2H-MoTe2 in P63/mmc, interstitial Ag, with the pure elements as reservoirs by rev-vdW-DF2 with HSE06 band edges (remark: a lower state may be missing; not checked against measurements) => formation energy with Fermi level in mid gap 1.39 eV, most stable charge with Fermi level in mid gap 1 e
ZrSiO₄ in I4₁/amd, no. 141, molybdenum replacing zirconium (Mo_Zr), μ_i = μ_i(pure element) for every species by rev-vdW-DF2 with HSE06 band edges (remark: not checked against measurements) => formation energy with Fermi level in mid gap 6.71 eV, most stable charge with Fermi level in mid gap 1 e
AlSb, platinum at an interstitial site (Ptᵢ), μ_i = μ_i(pure element) for every species by HSE06 (remark: a lower state may be missing; a hybrid suits this metal reservoir poorly; not checked against measurements) => formation energy with Fermi level in mid gap 0.27 eV, most stable charge with Fermi level in mid gap 0.00 e, formation energy with Fermi level at valence band top (charge 0) 0.27 eV, formation energy with Fermi level at valence band top (charge -2) 3.24 eV
As₂Se₃ in C2/m, no. 12, palladium replacing arsenic (Pd_As), 4i lattice site bonded to 3 Se, mean bond length 2.47 Å, formation energies referenced to the elements in their standard phases by rev-vdW-DF2 with HSE06 band edges (remark: not checked against measurements) => formation energy with Fermi level in mid gap 0.55 eV, most stable charge with Fermi level in mid gap -1 e
ordered inverse spinel Zn₂SnO₄ in P4₁22, no. 91, molybdenum at an interstitial site (Moᵢ), μ_i = μ_i(pure element) for every species by rev-vdW-DF2 with HSE06 band edges (remark: a lower state may be missing; the guest may have taken a host atom's site; an unsure finite-size correction; not checked against measurements) => formation energy with Fermi level in mid gap -0.37 eV, most stable charge with Fermi level in mid gap 4 e
luzonite Ga3AlAs4 in P-43m, interstitial K, an ordered alloy, with the pure elements as reservoirs by rev-vdW-DF2 with HSE06 band edges (remark: a lower state may be missing; not checked against measurements) => formation energy with Fermi level in mid gap 2.40 eV, most stable charge with Fermi level in mid gap 1 e
zinc-blende InSb in F-43m, Pd on In's site, with the pure elements as reservoirs by rev-vdW-DF2 with HSE06 band edges (remark: an unsure finite-size correction; not checked against measurements) => formation energy with Fermi level in mid gap 1.41 eV, most stable charge with Fermi level in mid gap 0.00 e
cubic Sc₂O₃, barium replacing scandium (Ba_Sc), at the 8a Wyckoff position, CN = 6 (O), d_avg = 2.12 Å, Δμ_i = 0 for all exchanged species, referenced to the pure elements by HSE06 (remark: a hybrid suits this metal reservoir poorly; not checked against measurements) => formation energy with Fermi level in mid gap 5.53 eV, most stable charge with Fermi level in mid gap -1 e, formation energy with Fermi level at valence band top (charge +1) 6.00 eV, formation energy with Fermi level at valence band top (charge -1) 8.39 eV
Aurivillius-phase SrBi₂Ta₂O₉ in Cmc2₁, no. 36, arsenic replacing oxygen (As_O), Wyckoff position 8b, coordinated by 1 Ta at an average distance of 1.89 Å, chemical potentials referenced to the elemental phases (Δμ_i = 0) by HSE06 (remark: an unsure finite-size correction; not checked against measurements) => formation energy with Fermi level in mid gap -0.31 eV, most stable charge with Fermi level in mid gap 7 e, formation energy with Fermi level at valence band top (charge +7) -13.46 eV
GaAl3P4 in P-43m, Ca on Ga's site, an ordered alloy, with the pure elements as reservoirs by HSE06 (remark: not checked against measurements) => formation energy with Fermi level in mid gap 0.71 eV, most stable charge with Fermi level in mid gap -1 e, formation energy with Fermi level at valence band top (charge -1) 1.86 eV
Al₈SbAs₇ in F4̄3m, no. 216, selenium replacing arsenic (Se_As), ordered alloy, 24g site, 4 Al nearest neighbours at a mean 2.47 Å, elemental reservoirs by r²SCAN with HSE06 band edges (remark: not checked against measurements) => formation energy with Fermi level in mid gap -0.37 eV, most stable charge with Fermi level in mid gap 1 e
rhombohedral AlF₃, gold at an interstitial site (Auᵢ), μ_i = μ_i(pure element) for every species by HSE06 (remark: a lower state may be missing; not checked against measurements) => formation energy with Fermi level in mid gap 5.08 eV, most stable charge with Fermi level in mid gap 1 e, formation energy with Fermi level at valence band top (charge +2) -2.13 eV, formation energy with Fermi level at valence band top (charge +1) -0.19 eV, formation energy with Fermi level at valence band top (charge -1) 14.36 eV